PBEsol predicts that tetragonal Ge5Si (I-4m2) (+1.6% (001) biaxial strain, out-of-plane dimension fixed) has an E_strain of 5.805 meV atom⁻¹ and an average in-plane stress (σxx + σyy)/2 (tensile > 0) of 2.520 GPa.
r2SCAN gives orthorhombic AlGa3PAs3 (Pmm2) a lowest optical phonon frequency at Γ (imaginary shown as negative) of 73.11 cm⁻¹, a ⟨ε∞⟩ of 10.12 and a long-wavelength refractive index n∞ averaged over polarisation directions of 3.181.
r2SCAN predicts that cubic rubidium magnesium cadmium fluoride (Rb2MgCdF6) (Fm-3m) (ε_biax = +1.5% in the (001) plane) has an atomic volume of 15.4 Å3/atom.
r2SCAN predicts that Ge4Si (C2/m) (remark: without LO-TO splitting) has a highest phonon wavenumber at q = 0 (without LO–TO splitting) of 397 cm⁻¹.
HLE16 gives rhombohedral indium gallium aluminum arsenide (InGa5Al2As8) (R3m) an electron band mass of 0.05 m₀.
HSE06 predicts that monoclinic Sn5C2Ge3 (Cm) has a computed bandgap energy of 0.00 eV.
LDA gives cubic intermetallic TiIrCo4 (F-43m) a density of states within about 0.2 eV of the Fermi energy of 1.462 states/eV per atom, a spin polarisation of the electronic states near the Fermi level of -51.73 % and a maximum local spin moment of 1.356 Bohr magnetons.
r2SCAN predicts that orthorhombic molybdenum arsenide (MoAs) (Cmcm) has a ρ of 8.546 g/cm³, an average nearest-neighbor distance ⟨dNN⟩ of 2.550 Å, a lattice constant a of 3.275 Å, a length of lattice vector b of 9.203 Å, a c lattice constant of 4.407 Å and a ⟨dNN⟩ (As site, 9-fold coordination) of 2.821 Å.
PBEsol gives Cr4NiGaS8 (F-43m) a density of states within about 0.4 eV of the Fermi energy of 0.439 states/eV per atom, a spin polarisation of the electronic states near the Fermi level of 58.18 %, a G_Hill of 20.22 GPa, a Young's modulus E in the Hill approximation of 56.69 GPa, an elastic tensor component C11 of 139.1 GPa and an elastic tensor component C12 of 74.58 GPa.
r2SCAN predicts that Ag2SbTe (P-6m2) has a ρ of 7.876 g/cm³, an average nearest-neighbor distance ⟨dNN⟩ of 2.878 Å, a lattice constant a of 4.432 Å, a c lattice constant of 5.766 Å and a ⟨dNN⟩ (Ag site, 8-fold coordination) of 2.923 Å.
rVV10 gives HgPtCl6 (C2/m) (+3% uniaxial strain along [001], other dimensions held) a lowest optical phonon frequency at Γ (imaginary shown as negative) of 43.14 cm⁻¹.
B1WC predicts that orthorhombic AlGa4P4Sb (Imm2) (ε_biax = -1% in the (001) plane) has a computed lowest direct bandgap of 1.516 eV.